Calculated properties

Crystal & Symmetry & Case & Method & Remark & Result \\
\hline
amorphous indium gallium zinc oxide with an atomic ratio of In:Ga:Zn = 10:1:1 & - & In atom (bonded to 6 O; to 7 O without the defect; 2.60 Å from the defect) at an O vacancy (charge 0; the missing O was bonded to 4 In; nearest metals In at 1.7 Å, In at 2.3 Å, In at 2.6 Å, In at 2.7 Å and Ga at 3.4 Å) & LAK on r²SCAN geometries & such values missed their lab check, which had only other elements; a learned potential made the glass; it may ionize in a larger cell & quadrupole coupling constant C_Q of ¹¹⁵In -148 MHz \\
La$_{3}$Ga & Pm-3m, No. 221 & DFT-r2SCAN optimised crystal structure & LAK + Boltzmann transport with a constant mean free path & not checked against measurements; the lattice has imaginary phonons at 295 K in one or more functionals & orbital magnetoresistance with the field perpendicular to the current (three-axis average, field × mean free path = 100 T nm) 1.6 %; orbital magnetoresistance with the field perpendicular to the current (three-axis average, field × mean free path = 1000 T nm) 34 %; longitudinal orbital magnetoresistance Δρ/ρ at Bℓ = 100 T nm, averaged over three axes 1.0 %; longitudinal orbital magnetoresistance Δρ/ρ at Bℓ = 1000 T nm, averaged over three axes 18 % \\
hydroxylated (101) surface of α-cristobalite SiO$_{2}$, initially with 4.9 single silanol groups nm⁻², after adsorbing 0.6 HCl nm⁻² & - & cell area 1.63 nm² & r²SCAN+rVV10 & - & avg. Bader partial charge, added H on 1 O 0.58 e; mean H-O bond length for added H bonded to 1 O 0.961 angstrom \\
Σ5 (310)[001] symmetric tilt CSL boundary in L1₂ Al$_{3}$Sc with Sc substituted by W & - & solute concentration at the boundary of 1 atom/1.06 nm² & DFT (r2SCAN) & not checked against measurements & energy change on moving the solute from a substitutional site in bulk Al$_{3}$Sc to the most stable segregation site -0.78 eV \\
the gas-phase dissociative ionization e⁻ + BCl(AsH3) → BCl + AsH3⁺ + 2 e⁻ & - & - & CCSD(T)//ωB97X-D3(BJ) & not checked against measurements; the neutral has a lower form & thermodynamic threshold (T = 0 K) 9.70 eV \\
CH$_{3}$O adlayer on the Si-terminated C49-TiSi$_{2}$(021) surface (a < c < b) & - & A = 1.36 nm² & optB88-vdW//rev-vdW-DF2 & not checked against measurements; the surface itself rearranges; may be far too high, as forms that rebuild the surface were set aside & integral formation energy per adsorbate at 12.5 nm⁻² coverage, vs. CH$_{4}$(g), H$_{2}$O(g) and H$_{2}$(g) 0.38 eV \\
hydroxylated (111)-oriented slab of bixbyite In$_{2}$O$_{3}$ with 3.4 bridged OH groups per nm² & - & C atom (in C9H24HfN3; bonded to 2 H, N and C; one of 3 alike) of the adsorbed product of the step O-H* + Hf(NEtMe)4 → O-Hf(NEtMe)3* + HNEtMe, coverage 0.56 × 10¹⁴ cm⁻² & r²SCAN ΔSCF on r²SCAN+rVV10 geometries & not checked against measurements; the product may have lower forms & shift in C 1s core binding energy relative to carbon attached to 2 H, N and another C in Hf(NMeEt)4 gas -1.45 eV; initial-state part of the C 1s shift (relative to C bonded to 2 H, N and C in gaseous Hf(NEtMe)4) -0.42 eV; final-state (screening) part of the C 1s shift (relative to C bonded to 2 H, N and C in gaseous Hf(NEtMe)4) -1.03 eV \\
a-TiO$_{2}$ with a surface OH coverage of 4.1 per nm² & - & full inhibitor layer of acetylacetone (enol) (bound by Hacac + OH* → C5H7O2* + H2O), surface cell area 1.46 nm², 2.0 molecules nm⁻² & ωB97M-V//r²SCAN+rVV10 & r2SCAN+rVV10 missed its lab check on layers' densities and losses; one patch of a glass that a learned potential made; sensitive to the site & mean reaction energy per molecule -0.65 eV; re-adsorption reaction energy of the least strongly bound molecule -0.17 eV \\
a-HfO$_{2}$ with a surface OH coverage of 6.7 per nm² & - & reaction O-[C3H9Si]* + HfCp2Me2 → O-Hf(C5H5)2Me* + [C3H9Si]Me (HfCp2Me2 = bis(cyclopentadienyl)dimethylhafnium) at a full inhibitor layer of (dimethylamino)trimethylsilane (bound by SiMe3(NMe2) + H* → SiC3H9* + C2H7N; 2.5 per nm²), lateral cell area 1.19 nm², under 10 Pa of gas & transition-state theory on r²SCAN+rVV10 & not checked against measurements; from a constrained structure, not a true saddle; one patch of a glass that a learned potential made; the final products' energy is unknown; with estimated vibrations & log10 of the net turnover frequency in s⁻¹ at 150 °C, neglecting competing reactions -40.3; log10 of the net turnover frequency in s⁻¹ at 250 °C, neglecting competing reactions -33.1; log10 of the net turnover frequency in s⁻¹ at 350 °C, neglecting competing reactions -28.2 \\
a-Ta$_{2}$O$_{5}$ with a surface OH coverage of 4.7 per nm² & - & reaction MoCl5 → MoCl4* + Cl* at a full inhibitor layer of acetylacetone (enol) (bound by Hacac + OH* → C5H7O2* + H2O; 3.1 per nm²), supercell area of 1.27 nm² & HSE06-D3(BJ)//r²SCAN+rVV10 & not checked against measurements; a product has no bond to the surface, and might desorb; a surface atom is drawn up, over an unknown barrier; one patch of a glass that a learned potential made; other bonds change too; the slab has a lower form & ΔE$_{rxn}$ (separated reactants → adsorbed products) -2.77 eV \\
4H-SiC & P6$_{3}$mc, No. 186 & point defect Co$_\text{Si}$, 4H polytype, charge 0, spin 1/2, on the hexagonal site of Si, about Cs symmetry, nucleus: C with 3 Si at 1.87 to 1.89 Å and 1 Co at 1.93 Å, 1.93 Å from the atom with the most spin, mean of 2 alike & r²SCAN on HSE06 geometries & may be spin-contaminated; in a test radical the isotropic part was over 25% off the all-electron value & isotropic ¹³C hyperfine coupling constant -11.1 MHz; ¹³C anisotropic hyperfine parameter b (A∥ = a + 2b) -5.01 MHz \\
vacancy on an O site in a stack of m-HfO$_{2}$(001) with TaN(001) electrodes on both sides & - & site in the monoclinic-phase HfO$_{2}$ film with 3 Hf bonds, 4.6 Å from the electrode's outermost plane at interface 2, 7.5×10¹³ cm⁻² & hybrid DFT (HSE06) & one site in one model; not checked against measurements & E^f at E$_{F}$ of the metal electrode, vs. O$_{2}$ molecules 6.73 eV; gettering energy of this site's O into interior interstitial sites of the electrode (negative = favorable) 4.67 eV; energy change on transferring O from this site to a pre-existing N vacancy in the gate metal (negative if favorable) 4.26 eV; interface segregation energy of O from this site, nearer interface (negative if favourable) 1.06 eV \\
gas-phase dissociative ionization e⁻ + MnCp(OH) → MnCp⁺ + OH + 2 e⁻ & - & - & r²SCAN-D4//ωB97X-D3(BJ) & not checked against measurements & thermodynamic threshold (T = 0 K) 10.89 eV \\
SiHCl$_{3}$ adsorbed on the clean W(110) surface & - & undissociated, 0.88 molecules/nm² & r²SCAN+rVV10 in VASP & this method missed its lab check; at best metastable, as a reacted form is lower in r2SCAN+rVV10 & E$_{ads}$ (negative for stable adsorption) -0.71 eV \\
reaction MoCl5(g) + 2 SiHCl3(g) + 9/2 H2(g) → MoSi2(s) + 11 HCl(g) & - & - & ωB97M(2) with measured sublimation enthalpies and rev-vdW-DF2's formation energy of the solid & the same calculation in ωB97M-V missed its lab check & ΔH$_{r}$ at 298 K 2.32 eV \\
an O vacancy with added 2 H near the interface of amorphous Al2O3 on amorphous In3GaZn2O8 & - & 0.4 Å into the amorphous In3GaZn2O8 from interface 1 & DFT (r2SCAN) & one site in one model; one charge is only metastable; the glass itself may hold the carrier; the passivant doesn't stay bonded at the defect; the same calculation in HSE06 missed its lab check & (+4/+2) charge transition level above the VBM of amorphous In$_{3}$GaZn$_{2}$O$_{8}$ 1.49 eV \\